Computed values

| crystal | symmetry | case | method | remark | surface energy σ [J/m2] | lab value |
|---|---|---|---|---|---|---|
| brookite titanium dioxide | Pbca, orthorhombic | (010) facet, 13.8 Å thick | PBEsol | - | 1.0 | TiO2 (brookite, Pbca): mean surface energy 1 J/m² (calorimetry) |
| Ga₃PAs₂ | P3m1, trigonal | (112̄0) facet, 3.9 Å thick | SevenNet-l3i5 (machine-learned potential) | - | 0.5 | - |
| HfTiN | Pmn2₁, orthorhombic | (100) facet, 4.7 Å thick | PBEsol | - | 2.7 | - |
| CdZn₂S₂Se | P3m1, trigonal | (112̄0) facet, 7.9 Å thick | PBEsol | - | 0.3 | - |
| rock-salt scandium nitride | Fm3̄m, cubic | (001) facet, 4.5 Å thick | revPBE | doubtful: it includes the strain energy of another functional's geometry | 1.0 | - |
| BaSnS2 | P21/c | (010) surface, 12.5 Å film | r²SCAN | - | 0.2 | - |
| TaCu | R3̄m, rhombohedral | (112̄0) facet, 8.3 Å thick | PBEsol | - | 2.2 | - |
| PdNiIn₃ | P3m1, trigonal | (112̄0) facet, 8.9 Å thick | PBEsol | - | 1.0 | - |
| PbSb2O6 | P-31m | (11-20) surface, 8.1 Å film | SevenNet-l3i5 (machine-learned potential) | - | 0.9 | - |
| ordered Cd₀.₂₅Zn₀.₇₅S | P3m1, trigonal | (112̄0) facet, 9.8 Å thick | PBE | - | 0.3 | - |
| HfZr₂CN₂ | P3̄m1, trigonal | (101̄0) facet, 11.2 Å thick | PET-OMat-S (machine-learned potential) | - | 2.5 | - |
| Al2GaAs3 | I-4m2 | (100) surface, 6.0 Å film | TPSS | doubtful: it includes the strain energy of another functional's geometry | 0.7 | - |
| Mo₃Ni | Pm3̄m, cubic | (111) facet, 4.4 Å thick | EAM (force field) | - | 1.7 | - |
| HfPdAl | F-43m | (110) surface, 4.3 Å film | PBEsol | - | 1.8 | - |
| Ti₄AgCu | P4/mmm, tetragonal | (110) facet, 4.1 Å thick | PBEsol | - | 2.0 | - |
| cinnabar mercury telluride | P3₁21, trigonal | (101̄0) facet, 5.5 Å thick | PBE | - | 0.2 | - |
| ordered Cd₀.₇₅Zn₀.₂₅Se₀.₅Te₀.₅ | P3m1, trigonal | (112̄0) facet, 4.4 Å thick | PBE | - | 0.1 | - |
| CoNiSi₄ | R3̄m, rhombohedral | (112̄0) facet, 5.6 Å thick | PBE | doubtful: it includes the strain energy of another functional's geometry | 1.6 | - |
| zinc metasilicate (ZnSiO₃) | C2/m, monoclinic | (100) facet, 11.8 Å thick | PBEsol | - | 1.7 | - |
| zinc-blende ZnS | F4̄3m, cubic | (110) facet, 9.5 Å thick | RPBE | - | 0.4 | - |
| beta-cobalt | - | (001) facet, 6.9 Å thick | PBE | doubtful: it includes the strain energy of another functional's geometry | 2.5 | Co (Fm-3m): mean surface energy 1.95 J/m² (solid-vapour, near melting point) |
| TiTaGe₂Si₂ | F222, orthorhombic | (110) facet, 4.2 Å thick | r²SCAN | doubtful: it includes the strain energy of another functional's geometry | 1.3 | - |
| monoclinic lanthanum tantalate | - | (001) facet, 11.4 Å thick | PBEsol | doubtful: it includes the strain energy of another functional's geometry | 0.9 | - |
| CoAl₆ | I4/mmm, tetragonal | (100) facet, 7.0 Å thick | EAM (force field) | - | 1.2 | - |